DFT results

compound & space group & case & experimental value & method & remark & result \\
\hline
TiTa₇ & #123 & constrained to the TiMo₇ lattice & - & DFT (r2SCAN) & - & calculated band-gap energy 0.0 eV \\
dhcp Pd & #194 & -1.6% [112̄0] uniaxial strain & unstrained Pd (phase not stated): band gap = 0 eV (a metal, no gap) & hybrid DFT (HSE06) & - & calculated band-gap energy 0.0 eV \\
MgHfZnGa & #47 & constrained to the MgTiZnGa lattice & - & hybrid DFT (HSE06) & without LO-TO splitting & highest Γ-point phonon frequency 334 1/cm \\
PdGa & P213 & - & - & hybrid DFT (HSE06) & - & DOS within ~0.2 eV of E_F 0.211 states/eV per atom \\